DFT results

| compound | space group | functional | average distance from the Ga site to its 6 nearest neighbors [angstrom] |
|---|---|---|---|
| BiAs<sub>2</sub>GaSe<sub>2</sub>Te<sub>4</sub> | Pm | r²SCAN+rVV10 | 2.932 |
| GaScLa<sub>2</sub>O<sub>6</sub> | C2/m | DFT-HSE06 | 1.989 |